Calculated properties

With r²SCAN with hybrid band edges, we obtain for the amorphous Zr₀.₈Y₀.₂O₁.₉–4H-SiC interface (remark: a learned potential made the glass) a valence band offset of 4H-SiC with respect to Zr₀.₈Y₀.₂O₁.₉ of 2.086 eV.
Calculations on a film of Zr₃W on amorphous ZrO₂ with r²SCAN with HSE06 band edges (remark: a learned potential made the glass; doubtful) yield a p-SBH of 4.215 eV.
With r²SCAN with HSE06 band edges, we obtain for a film of largely disordered Ir₃Pb on amorphous ZrO₂, with 4.5 interfacial O atoms per nm² (remark: a learned potential made the glass; doubtful) a p-SBH of 2.671 eV.
Calculations on a film of largely disordered LaRu on amorphous Al₂O₃, with 2 interfacial O atoms per nm² with r²SCAN with HSE06 band edges (remark: a learned potential made the glass; doubtful) yield a p-SBH of 5.213 eV.
Calculations on crystalline HfTiN2 on amorphous HfSiO4 with 4.5 O/nm² between them with r²SCAN with HSE06 band edges (remark: a learned potential made the glass; doubtful) yield a p-SBH of 3.915 eV.
Calculations on a film of Zr₃Ir on amorphous Al₂O₃ with r²SCAN with HSE06 band edges (remark: a learned potential made the glass; doubtful) yield a p-SBH of 4.768 eV.
With r²SCAN with HSE06 band edges, we obtain for a film of Sb₃Ta on amorphous Al₂O₃ (remark: a learned potential made the glass; doubtful) a p-SBH of 3.653 eV.
With r²SCAN with hybrid band edges, we obtain for amorphous Hf0.8Nb0.2O2.1 on GaN (remark: a learned potential made the glass) a valence band offset of GaN with respect to Hf₀.₈Nb₀.₂O₂.₁ of 0.941 eV.